* CuSO<sub>4</sub> (copper sulfate) (space group P4/n, no. 85): GGA-PBEsol width of the frontier d band 0.97 eV, strongest hopping in the frontier d bands 0.076 eV, dimensions in which the strong hoppings join the ions 2, spread of the frontier d orbitals' levels 0.00 eV
* CsVOF<sub>3</sub> (space group P4mm, no. 99): GGA-PBEsol width of the frontier d band 1.37 eV, strongest hopping in the frontier d bands 0.166 eV, dimensions in which the strong hoppings join the ions 2, spread of the frontier d orbitals' levels 0.00 eV
* PbV2O5 (space group Pmmn): GGA-PBEsol width of the frontier d band 1.12 eV, strongest hopping in the frontier d bands 0.177 eV, dimensions in which the strong hoppings join the ions 0.00, spread of the frontier d orbitals' levels 0.00 eV
* Cu(NO3)2 (space group C2/c): GGA-PBEsol width of the frontier d band 1.31 eV, strongest hopping in the frontier d bands 0.154 eV, dimensions in which the strong hoppings join the ions 2, spread of the frontier d orbitals' levels 0.00 eV
* K<sub>2</sub>MoO<sub>3</sub>F (space group I4mm, no. 107): GGA-PBEsol width of the frontier d band 3.72 eV, strongest hopping in the frontier d bands 0.423 eV, dimensions in which the strong hoppings join the ions 2, spread of the frontier d orbitals' levels 0.02 eV
* CuHgF<sub>4</sub> (space group I4/mcm, no. 140): GGA-PBEsol width of the frontier d band 0.45 eV, strongest hopping in the frontier d bands 0.039 eV, dimensions in which the strong hoppings join the ions 2, spread of the frontier d orbitals' levels 0.00 eV
* KVOF<sub>3</sub> (space group Cmc2<sub>1</sub>, no. 36): GGA-PBEsol width of the frontier d band 1.35 eV, strongest hopping in the frontier d bands 0.168 eV, dimensions in which the strong hoppings join the ions 2, spread of the frontier d orbitals' levels 0.00 eV
* VF<sub>4</sub> (vanadium tetrafluoride) (space group P2<sub>1</sub>/c, no. 14), bands: r2scan: r²SCAN width of the frontier d band 0.91 eV, strongest hopping in the frontier d bands 0.111 eV, dimensions in which the strong hoppings join the ions 2, spread of the frontier d orbitals' levels 0.00 eV